Simulation summary

tetragonal polymorph of ZrO2 (P42/nmc) with cerium replacing 6.25% of the host cations, epitaxially strained to the (001) plane of the polar phase at -1% biaxial strain, in its own lowest-energy orientation, single Zr30Ce2O64 SQS by r²SCAN+rVV10 => mean Born charge of cerium 5.42 e, mean Born charge of zirconium 5.48 e, mean Born charge of oxygen -2.74 e
polar orthorhombic (Pca21) Hf0.5Zr0.5O2 with Ce on 6.25% of the cation sites, (111) film at -2% biaxial strain, one quasi-random Hf15Zr15Ce2O64 cell by r²SCAN+rVV10 => mean Born charge of cerium 5.54 e, mean Born charge of hafnium 5.28 e, mean Born charge of zirconium 5.37 e, mean Born charge of oxygen -2.67 e
Ce-doped m-HfO2 (P21/c), 6.25 cat% Ce, epitaxially strained to the (001) plane of the polar phase at -3% biaxial strain, in its own lowest-energy orientation, single Hf30Ce2O64 SQS by r²SCAN+rVV10 => mean Born charge of cerium 5.53 e, mean Born charge of hafnium 5.19 e, mean Born charge of oxygen -2.60 e
polar orthorhombic (Pca2_1) HfO2, Ce on 12.5% of cation sites, dopants filling adjacent cation planes in turn, planes normal to the polar phase's c axis, fully relaxed Hf28Ce4O64 supercell by r²SCAN+rVV10 => mean Born charge of cerium 5.48 e, mean Born charge of hafnium 5.27 e, mean Born charge of oxygen -2.65 e